DFT results

PdNb2O3S3 in Cm, no. 8, neutral O interstitial (O_i), 27 atoms/cell by LDA => electronic DOS in a window of about ±0.4 eV centered on the Fermi energy 0.129 states/eV per atom
NbMoS3Se in P3m1, no. 156, substitutional Br impurity at the S site (BrS) (site 3 of 3), 1 in every 12 substituted by r2SCAN+rVV10 => electronic DOS in a window of about ±0.4 eV centered on the Fermi energy 0.255 states/eV per atom
Cu15Al4 in P4/mmm, Zn substituting for Al (site 2 of 2), 12.5% Zn by LDA => electronic DOS in a window of about ±0.4 eV centered on the Fermi energy 0.306 states/eV per atom
InGaSe2 (indium gallium selenide) in P4/mmm, no. 123, substitutional As impurity at the Se site (AsSe) (next to 2 Ga and 4 In), 1 in every 16 substituted by r²SCAN => electronic DOS in a window of about ±0.4 eV centered on the Fermi energy 0.346 states/eV per atom